Calculated properties

amorphous Ga-Zn oxide (Ga:Zn = 1:2), Zn atom (with a share of the trapped electrons; neighbours O at 2.08 and 2.21 Å; H at 1.69 Å; nearest metal Ga at 2.52 Å; 1.36 Å from the defect) at an O vacancy holding one H (charge -1; as H on metal; the missing O was bonded to 1 Ga and 2 Zn; nearest metals Zn at 1.4 Å, Ga at 1.6 Å, Zn at 2.3 Å, Zn at 3.2 Å and Zn at 3.3 Å) / LAK ΔSCF on r²SCAN geometries (remark: not checked against measurements; a learned potential made the glass; metals trap two of the electrons, and in HSE06 such forms are almost never as stable as charge +1; without the cell's charged background, about 0.2 eV higher per unit of positive charge) / core-level Zn 2p binding-energy shift (relative to its element's mean in the defect-free film) 0.21 eV
amorphous In-Zn oxide (In:Zn = 1:5), Zn atom (neighbours O at 1.90, 1.99, 2.03 and 2.06 Å; nearest metal Zn at 2.68 Å; 2.35 Å from the defect) at interstitial H (charge +1; as a hydroxyl; nearest metals Zn at 2.3 Å, Zn at 2.4 Å, In at 2.5 Å, In at 2.7 Å and Zn at 2.9 Å) / r²SCAN ΔSCF (remark: not checked against measurements; a learned potential made the glass; without the cell's charged background, about 0.2 eV higher per unit of positive charge) / core-level Zn 2p binding-energy shift (relative to its element's mean in the defect-free film) 0.29 eV
amorphous In-Ga-Zn oxide (In:Ga:Zn = 1:3:6), Zn atom (neighbours O at 1.94, 1.98 and 1.98 Å; H at 1.62 Å; nearest metal Zn at 2.78 Å; 1.62 Å from the defect) at an O vacancy holding one H (charge -1; as H on metal; the missing O was bonded to 1 Ga and 3 Zn; nearest metals Zn at 1.7 Å, Ga at 1.8 Å, Zn at 2.1 Å, Zn at 2.1 Å and Ga at 3.4 Å) / HSE06 ΔSCF on r²SCAN geometries (remark: not checked against measurements; a learned potential made the glass; it may ionize in a larger cell; metals trap two of the electrons, and in HSE06 such forms are almost never as stable as charge +1; without the cell's charged background, about 0.2 eV higher per unit of positive charge) / core-level Zn 2p binding-energy shift (relative to its element's mean in the defect-free film) -0.23 eV
amorphous HfO2 on amorphous In3GaZn2O8, Zn atom (bonded to 4 O at 1.96 to 2.08 Å; 2.0 Å from the defect's centre; 0.1 Å into the amorphous In3GaZn2O8 from the interface) at an O vacancy (charge +2; 0.4 Å into the amorphous HfO2 from the interface) in a stack / r²SCAN ΔSCF on HSE06 geometries (remark: atoms' shifts narrowly missed their lab check; one small model of the interface; includes a wider rearrangement of the stack; atoms move off their sites) / core-level Zn 2p binding-energy shift (relative to the same atom without the defect) 0.44 eV
amorphous phase of In-Ga-Zn-O with 1:1:4 cation stoichiometry, Zn atom (neighbours O at 1.89, 1.95, 2.09 and 2.14 Å; nearest metal Zn at 2.73 Å), non-defective cell, melt-quench realization 5 / HSE06 ΔSCF on r²SCAN geometries (remark: not checked against measurements; a learned potential made the glass) / core-level Zn 2p binding-energy shift (relative to its element's mean in the defect-free film) 0.29 eV
amorphous In-Zn oxide (In:Zn = 1:2), Zn atom (neighbours O at 1.84, 1.92 and 1.93 Å; nearest metal Zn at 2.79 Å; 2.15 Å from the defect) at an O vacancy (charge +2; the missing O was bonded to 2 In and 2 Zn; nearest metals Zn at 2.2 Å, In at 2.5 Å, Zn at 2.6 Å, In at 2.6 Å and Zn at 3.3 Å) / LAK ΔSCF on r²SCAN geometries (remark: not checked against measurements; a learned potential made the glass; without the cell's charged background, about 0.2 eV higher per unit of positive charge) / core-level Zn 2p binding-energy shift (relative to its element's mean in the defect-free film) 0.86 eV